compound, space group, system, theory, remark, result
third transition state in the aqueous cleavage of the Ge-O bond of Ge(GeH3)2(OH)-OGeH3 (a cluster model of germanium's native oxide) by H2O2 (keeping its O-O bond), -, "3 further explicit waters, etchant at 1 mol/L, associative path; at this point: Ge-O breaks and 2 H transfers", B3LYP-D4/C-PCM, -, Ge-O distance (bond to the leaving group) 2.051 Å; magnitude of the imaginary frequency 990 cm-1
4H-SiC, P63mc, "vacancy of Si next to interstitial H, in its lowest form at each charge", r²SCAN, not checked against measurements, lowest principal value of the elastic dipole (positive if it expands the crystal) (charge 0) 3.1 eV; middle principal value of the elastic dipole (positive if it expands the crystal) (charge 0) 5.9 eV; highest principal value of the elastic dipole (positive if it expands the crystal) (charge 0) 6.9 eV
amorphous gallium-zinc oxide (5:1 Ga:Zn), -, "O atom (bonded to 2 Ga and 1 Zn; 3.28 Å from the defect) at interstitial H (charge -1; as a hydroxyl; nearest metals Ga at 2.5 Å, Zn at 2.6 Å, Ga at 2.7 Å, Zn at 2.8 Å and Ga at 3.0 Å)", HSE06 on r2SCAN geometries, such values missed their lab check; a learned potential made the glass; metals trap two of the electrons, quadrupole coupling C_Q of ¹⁷O 5.97 MHz
"w-Al0.67Sc0.33N(0001) capacitor (Pt(111) electrodes, shorted, V = 0)", -, "8 cation planes thick, ordered alloy with zigzag chains of the rarer cation, fcc Pt strained to fit the film, single domain, with 1/3 F added for each outermost cation at its top interface, polarized away from the top interface", LDA on r2SCAN+rVV10 geometries, not checked against measurements; an interface reacted, shift of the top interface's electron barrier from the stoichiometric interface's 0.19 eV
iodine transfer to the surface (SiH2I2* → SiH2I* + I*) on Si-terminated NbSi2(10-12) with an initial Si adatom density of 13.7 nm⁻², -, cell cross-section 1.53 nm^2, rev-vdW-DF2, this method missed its lab check on clean surfaces' barriers; the layer has a lower arrangement that the search missed, activation barrier from the adsorbed reactant 0.20 eV; energy of the transition state relative to the gas-phase reactant -0.46 eV
TS2 for Ge–O bond cleavage in Ge(OGeH3)2(OH)-OGeH3 (GeO2 cluster model) by aqueous OH⁻, -, "3 further explicit waters, etchant at 1 mol/L, associative path; at this point: Ge-O breaks", ωB97M-V/SMD//B3LYP-D4, -, Ge-O Wiberg bond order (bond to the leaving group) 0.15; intrinsic atomic orbital charge on the central Ge 1.71 e; intrinsic atomic orbital charge on the leaving O -0.96 e
"hydroxylated ZnO (wurtzite) (0001), 5.6 bridging OH/nm^2", -, "reaction O-SnCl3* + H2O → O-SnCl2(OH)* + HCl (co-reactant's ligand exchange; following O-H* + SnCl4 → O-SnCl3* + HCl; the grafted Sn is bonded to one O and one OH of the surface), periodic surface cell, 1.08 nm²", r2SCAN+rVV10, this method missed its lab check on barriers; a higher saddle may lie on the way; the barrier may be largely the molecule's release from another site; the polar slab has an unscreened field; the saddle may be that of another motion, "activation barrier (from the adsorbed state) 1.58 eV; transition-state energy (relative to the separated reactants) 0.15 eV; reverse barrier (from an intermediate) 0.12 eV; overall barrier (largest rise from any state to a later one, desorption included) 2.07 eV"
clean InP(110), -, "etch step PF3(g) → F (on 1 In) + PF2 (on 1 P) (PF3 breaking its P-F bond), 1.47 nm^2 surface supercell", transition-state theory on rev-vdW-DF2//r2SCAN+rVV10, not checked against measurements; the saddle may be that of another motion, "log10 of the rate of crossing the barrier in s⁻¹ (from the gas at 1 Torr, per free site, 25 °C) -1.0; log10 of the rate of crossing the barrier in s⁻¹ (from the gas at 1 Torr, per free site, 250 °C) 0.0; log10 of the rate of crossing the barrier in s⁻¹ (from the gas at 1 Torr, per free site, 600 °C) 0.8; log10 of the rate constant of crossing the barrier in s⁻¹ (from the adsorbed state, 25 °C) 5.4; log10 of the rate constant of crossing the barrier in s⁻¹ (from the adsorbed state, 250 °C) 8.2; log10 of the rate constant of crossing the barrier in s⁻¹ (from the adsorbed state, 600 °C) 9.8"
reaction Ti(CH3CH(CH3)O)4* → Ti(CH3CH(CH3)O)3(CH3C(CH3)O)* + H* on Si-terminated C54-TiSi2(111) precovered with 8.8 Si per nm², -, cell cross-section 1.82 nm^2, optB88-vdW//rev-vdW-DF2, "the same calculation in rev-vdW-DF2 missed its lab check on clean surfaces' barriers; the barrier may be too high, as the path starts above the reactants' lowest state; the search may have missed a lower arrangement of the layer", activation barrier from the adsorbed reactant 1.73 eV; energy of the transition state relative to the gas-phase reactant -0.23 eV
non-crystalline InGaZnO4, -, "O atom (bonded to 1 In and 2 Ga; 3.76 Å from the defect) at an O vacancy with one H 2.7 Å away (charge -1; as H on metal; the missing O was bonded to 1 In and 2 Zn; the metals nearest to the vacant site are Zn at 1.2 Å, Zn at 1.8 Å, In at 2.3 Å, Ga at 2.9 Å and Ga at 2.9 Å)", r²SCAN, "not checked against measurements; a learned potential made the glass; metals trap two of the electrons, and in HSE06 such forms are almost never as stable as charge +1; without the cell's charged background, about 0.2 eV higher per unit of positive charge; with the core hole its sign may differ", initial-state O 1s binding-energy shift (relative to its element's mean in the defect-free film) -0.14 eV; initial-state O 1s binding-energy shift (relative to the same atom without the defect) -0.01 eV
"aqueous cleavage of the Si-Ge bond of SiH-Ge at a corner of a ten-atom cage cut from silicon and capped with H, as on a (111) face, with Si elsewhere (a cluster model of SiGe) by HF", -, "explicit solvation by 3 further H2O, 1 mol dm⁻³ etchant, by an associative mechanism", r2SCAN-D4/SMD//B3LYP-D4, this method missed its lab check, "Gibbs energy of the reactant complex relative to the separated reactants (25 °C) 28.3 kJ/mol; Gibbs energy of the first transition state relative to the separated reactants (Si-F forms and H transfer, 25 °C) 83.1 kJ/mol; Gibbs energy of the first intermediate relative to the separated reactants (adduct, 25 °C) 79.0 kJ/mol; Gibbs energy of the second intermediate relative to the separated reactants (with the bond broken and a new group on the center, 25 °C) 86.6 kJ/mol; Gibbs energy of the third transition state relative to the separated reactants (H transfer, 25 °C) 84.6 kJ/mol; Gibbs energy of the product complex relative to the separated reactants (25 °C) 6.2 kJ/mol"
(10-10) face of GaN with all outermost Ga singly NH2-terminated and all outermost N singly H-terminated, -, "reaction N-H* + AlMe3 → N-AlMe2* + CH4 (first ligand exchange), slab area 0.99 nm² per cell", RPBE//r2SCAN+rVV10, r2SCAN+rVV10 missed its lab check on barriers, activation barrier (from the adsorbed state) 1.07 eV; transition-state energy (relative to the separated reactants) 0.82 eV; reverse barrier (from the adsorbed products) 1.96 eV
gaseous InF3(py), -, name: trifluoro(pyridine)indium, binary-encounter-Bethe (BEB) theory on G0W0 levels//ωB97X-D3(BJ), not checked against measurements, electron energy at the peak of the ionization cross section 94 eV
trigonal Al3Ni2, "P-3m1, no. 164", "vacancy-mediated scandium diffusion, Al sublattice, paired with V_Al, rich limits at the elemental references or the onset of spontaneous vacancy formation, other compounds not considered", RPBE on r2SCAN geometries, the same calculation in r2SCAN missed its lab check; an upper bound; diffusion in real samples may be far faster, activation energy of diffusion with equilibrium vacancies (Ni-rich) 2.35 eV; activation energy of diffusion with equilibrium vacancies (Al-rich) 3.34 eV
the aqueous cleavage of the Si-O bond of Si(OH)F2-OSiH3 (a cluster model of SiO2) by acid hydrolysis with H3O⁺, -, "6 further explicit waters, etchant at 1 mol/L, associative path", B3LYP-D4/C-PCM, "this method missed its lab check; probably too high, as the hydronium must stay beside the bond", Gibbs energy rise at 25 °C (between the two points that set ωB97M-V's barrier) 57.4 kJ/mol
Sc(HSO4)(H2O)6²⁺ (aq), -, "capped octahedral, singlet, ligand bound by 1 sulfuryl O, protonated at sulfuryl O; ligand, in any protonation state: sulfate", ωB97M-V/SMD//B3LYP-D4 with no outer waters, -, Wiberg bond order from Sc to the ligand's sulfuryl O 0.47; lowest Wiberg bond order from Sc to water 0.28; highest Wiberg bond order from Sc to water 0.38
bond cleavage in (CH3)3CNH2* yielding CH3C(CH2)(CH3)NH2* and H* on the (111) facet of Rh after preadsorption of 1.9 C5H4Et per nm², -, cell cross-section 1.57 nm^2, RPBE//rev-vdW-DF2, the clean surface's cell may differ in width, "energy of the transition state less that on the clean surface, both relative to the gas 0.77 eV"
rock-salt MgO, -, "technetium substituting for magnesium, spin state with total moment 3 μB for defect charge +2 and 2 μB for defect charge +1", DD-r2SCAN, "the carrier changes its orbital on the way; such barriers missed their lab check, and real ones can be far lower", Marcus capture barrier (electron capture at charge +2) 2.26 eV; classical capture barrier from the configuration-coordinate curves (hole capture at charge +1) 1.64 eV; Marcus capture barrier (hole capture at charge +1) 1.49 eV
interstitial Cl in amorphous In-Zn oxide (In:Zn = 2:1), -, "Fermi level at the conduction band minimum, against ½Cl2", HSE06 (relaxed in HSE06), a learned potential made the glass; not checked against measurements, standard deviation over sites of the formation energy (charge -1) 0.26 eV
tetragonal O4SiZr, "I4_1/amd, no. 141", "defect pair of aluminum substituting for silicon and a vacant oxygen site, charge 0, spin 1/2, about Cs symmetry, nucleus: Zr with 8 O at 2.12 to 2.28 Å, 3.63 Å from the atom with the most spin", PBEsol on HSE06 geometries, the isotropic part is numerically unsure by about 3 MHz; the isotropic part lacks core polarization, isotropic ⁹¹Zr hyperfine coupling a -15.2 MHz
"layered hexagonal GaN alloyed with Zn and Hf (16.7% and 16.7% of the cation sublattice, respectively), flat layers imposed", -, "epitaxially strained to the (0001) plane of the wurtzite phase at +2% biaxial strain, single Ga32Zn8Hf8N48 SQS", HSE06 on r2SCAN+rVV10 geometries, not checked against measurements, highest filled level relative to the wurtzite film's (aligned at the anions) 0.30 eV; lowest empty level relative to the wurtzite film's (aligned at the anions) 0.27 eV
hydroxylated m-ZrO2(-111) at a bridging OH coverage of 4.5 nm⁻², -, "C atom (bonded to 2 H and 2 C; one of 2 alike) of intact adsorbed BuNH2, adsorbed at an areal density of 0.75/nm²", r2SCAN on r2SCAN+rVV10 geometries, a bond of the surface opens, "Bader charge of C (ground state) 0.04 e; Bader charge of C (with the core hole, counting its charge) -1.05 e; adsorbate's gain of Bader electrons with the core hole (which overstates the charge transfer) 0.08"
anatase O2Ti, -, "vacant titanium site, overall spin moment 0 μB when the defect charge is -2, 1 μB when it is -3, metastable arrangement when it is -2", DD-r2SCAN, one charge is never the lowest (negative U); a lower electronic state was found; such values missed their lab check, "relaxation energy (charge -2, from the geometry of charge -3) 2.32 eV"
adsorbed (CH3)3CNH2 → adsorbed CH3C(CH2)(CH3)NH2 + adsorbed H on Ru(0001) bearing 3.1 Me-amd ligands per nm², -, "1.59 nm² cell, Me-amd: N,N'-dimethylacetamidinate", harmonic transition-state theory on RPBE//rev-vdW-DF2, "may be too fast, as any rise to the separated fragments isn't counted", "log10 of the reaction probability per collision from the gas (300 °C, if the layer doesn't block it) -35.7"